Calculations on AlCoMnTa [F-43m] (pressure: 1.5 GPa) with PET-OMat-S+D3(BJ) (machine-learned potential) yield a volume of 12.6 A^3/atom.
With DFT-LDA, we obtain for Sn8AuAg [C222] (remark: doubtful: the cell and its end members may not have kept one structure) an alloy formation enthalpy from the Ccce parent compounds AuSn4 and AgSn4 of 0.456 meV atom⁻¹.
With AM05, we obtain for TaZr2SiC4 [P3m1] ((11-20) plane strained biaxially by +1.5%) a N(E) within ~0.2 eV of E_F of 0.404 states/eV per atom.
Calculations on CdPb4STe4 [R3m] (shear strain of +1.2% between the [11-20] and [1-100] directions) with rev-vdW-DF2 yield an E_strained − E_unstrained of 0.239 meV atom⁻¹ and a shearing stress of 0.199 GPa.